According to DFT-LDA, the neutral point defect Zr_Pd (site 2 of 2) in ZrPd3 (space group #139) (supercell of 32 atoms) has a DOS near E_F (about ±0.4 eV) of 0.456 states/eV per atom.

According to DFT (r2SCAN), the neutral point defect Vac_Al (12-fold site) in ScV4Al8 (space group #139) (supercell of 26 atoms) has a DOS near E_F (about ±0.4 eV) of 0.698 states/eV per atom.

According to hybrid DFT (HSE06), the neutral point defect Nb_Hf (site 1 of 2) in Hf3Ta2NbC6 (space group #2) (supercell of 24 atoms) has a DOS near E_F (about ±0.4 eV) of 0.237 states/eV per atom.

According to r2SCAN+SOC, the neutral point defect Sn_Pt (site 2 of 3) in Ba2Pt4Ga3Sn (space group #115) (supercell of 30 atoms) has a DOS near E_F (about ±0.4 eV) of 0.464 states/eV per atom.

At the DFT (PBEsol) level, Sc4AgZnGa2 (space group #166) shows a DOS near E_F (about ±0.4 eV) of 0.738 states/eV per atom.

At the vdW-DF2 level, the point defect La_W in WC-type WN (on 1 of 18 sublattice sites) shows a DOS near E_F (about ±0.4 eV) of 0.269 states/eV per atom.

According to DFT (PBEsol), L12 Ni3In has a DOS near E_F (about ±0.4 eV) of 1.149 states/eV per atom, a spin polarization ratio near the Fermi energy of -27.33 % and a maximum spin magnetic moment on a single atom of 0.243 μB.

At the DFT (PBEsol) level, S substituting for Se (next to 4 Sr and 2 Y) in Sr4YSe5 (space group I4/m) (1 in 15) shows a DOS near E_F (about ±0.4 eV) of 0.252 states/eV per atom.

According to DFT (r2SCAN), the neutral point defect V_Au in AuZn (space group #198) (supercell of 32 atoms) has a DOS near E_F (about ±0.4 eV) of 0.269 states/eV per atom.

At the hybrid DFT (HSE06) level, the point defect Sr_Yb in cubic Yb4As3 (on 1 of 16 sublattice sites) shows a DOS near E_F (about ±0.4 eV) of 0.526 states/eV per atom.

At the optPBE-vdW level, MnCu3Al4 (space group #123) shows a DOS near E_F (about ±0.4 eV) of 0.385 states/eV per atom, a spin polarization ratio near the Fermi energy of -22.79 % and a maximum spin magnetic moment on a single atom of 2.421 μB.

According to DFT (PBEsol), the neutral point defect Co_In (next to 1 Co, 4 Hf, 5 In and 2 Zr) in Hf2Zr2Co2In5 (space group #10) (supercell of 33 atoms) has a DOS near E_F (about ±0.4 eV) of 0.618 states/eV per atom, a net spin magnetization integrated over the cell of 0.000 μB and a maximum spin magnetic moment on a single atom of 0.000 μB.

According to DFT (PBEsol), Co3Pt2Cu3 (space group #47) has a DOS near E_F (about ±0.4 eV) of 1.119 states/eV per atom, a spin polarization ratio near the Fermi energy of -67.46 % and a maximum spin magnetic moment on a single atom of 1.843 μB.

At the N12 level, δ-Al3Ni2 (space group #164) shows a DOS near E_F (about ±0.4 eV) of 0.294 states/eV per atom.

According to DFT (r2SCAN), Ti3NiAl6 (space group #38) has a DOS near E_F (about ±0.4 eV) of 0.688 states/eV per atom.

At the DFT-LDA level, U2RhC2 (space group #139) shows a DOS near E_F (about ±0.4 eV) of 1.785 states/eV per atom, a spin polarization ratio near the Fermi energy of 25.71 % and a maximum spin magnetic moment on a single atom of 0.467 μB.

At the N12 level, HfZr3Ni6 (space group #8) shows a DOS near E_F (about ±0.4 eV) of 0.989 states/eV per atom and an excess enthalpy over a mechanical mixture of Cmce Zr2Ni3 and Cmce Hf2Ni3 of 0.196 meV/atom.

According to DFT (PBEsol), the neutral point defect V_Ca (site 2 of 2) in SrCa2YPt (space group #123) (supercell of 30 atoms) (remark: doubtful: it relaxed to a cell whose proportions differ from the given one's by over 8%) has a DOS near E_F (about ±0.4 eV) of 0.869 states/eV per atom.

At the rev-vdW-DF2 level, TiMoSe2Te2 (space group #156) shows a DOS near E_F (about ±0.4 eV) of 0.508 states/eV per atom.

According to TM, Pd2BiO4 (space group #2) has a DOS near E_F (about ±0.4 eV) of 0.224 states/eV per atom.

At the r2SCAN+SOC level, the neutral point defect V_Ti in Ti2PtSi2 (space group #127) (supercell of 30 atoms) shows a DOS near E_F (about ±0.4 eV) of 0.526 states/eV per atom.

According to HSE12s, the point defect In_Au in Au2Bi3 (space group #194) (on 1 of 12 sublattice sites) has a DOS near E_F (about ±0.4 eV) of 0.334 states/eV per atom.

According to DFT (PBEsol), Y3Sc2Sb3 (space group #193) has a DOS near E_F (about ±0.4 eV) of 0.812 states/eV per atom.

At the HSE12s level, MgIn5Se8 (space group I-4m2) shows a DOS near E_F (about ±0.4 eV) of 0.196 states/eV per atom.

According to DFT (PBEsol), the neutral point defect V_Ca in Ca2CoNi3P4 (space group #115) (supercell of 40 atoms) has a DOS near E_F (about ±0.4 eV) of 0.591 states/eV per atom, a spin polarization ratio near the Fermi energy of -6.17 % and a maximum spin magnetic moment on a single atom of 0.618 μB.

At the hybrid DFT (HSE06) level, Au substituting for Pt in BaPtCu (space group P-6m2) (1 in 8) shows a DOS near E_F (about ±0.4 eV) of 0.292 states/eV per atom.

At the DFT (PBEsol) level, Ga substituting for Au (next to 8 Au and 6 Mg) in Mg2Au4Sn (space group C2/m) (1 in 24) shows a DOS near E_F (about ±0.4 eV) of 0.281 states/eV per atom.

At the DFT (r2SCAN) level, a neutral Ti interstitial in ZrTiSb2 (space group P21) (32-atom cell) shows a DOS near E_F (about ±0.4 eV) of 0.582 states/eV per atom.

At the TM level, fluorite-type PtAl2 shows a DOS near E_F (about ±0.4 eV) of 0.389 states/eV per atom.

According to r2SCAN+SOC, Zr2WMo3 (space group R-3m) has a DOS near E_F (about ±0.4 eV) of 0.550 states/eV per atom.

At the DFT (PBEsol) level, the point defect Li_Pd in Co2PdNi2 (space group #160) (dopant: Li, 14.3%) shows a DOS near E_F (about ±0.4 eV) of 1.175 states/eV per atom, a spin polarization ratio near the Fermi energy of -66.08 %, a net spin magnetization integrated over the cell of 34.76 μB and a maximum spin magnetic moment on a single atom of 1.792 μB.

According to HSE12s, the neutral point defect Ni_Ag in Ni4AgAl5 (space group #123) (supercell of 40 atoms) has a DOS near E_F (about ±0.4 eV) of 0.252 states/eV per atom.